{"compound": "Li3CeBi2", "space_group": "#12", "method": "HSE06", "total magnetic moment per atom [μB/atom]": 0.17}
{"compound": "CrPt5", "space_group": "#123", "system": "(110) slab, slab thickness = 3.8 Å", "method": "MS1", "remark": "doubtful: the cells may differ in a second way, such as a distortion that only some of them made, so their differences needn't come from the stated change", "total magnetic moment per atom [μB/atom]": 0.30}